Simulation summary

Task: estimate the r²SCAN+rVV10 result for a surface Al atom (bonded to 8 Al, and to O of the adsorbate; 0.3 Å above the adsorbate-free surface's top heavy atom; one of 2 alike) beside the adsorbed product of the step Cu(acac)2 → Cu(acac)* + acac* on bare Al(111) slab (areal coverage of 0.91 per square nanometer) (remark: the product may have lower forms).
Answer: shortest Al–Al bond length 2.77 Å, max. Al-Al bond distance 3.01 Å and interatomic distance of the Al-O bond (substrate to adsorbate) 1.83 Å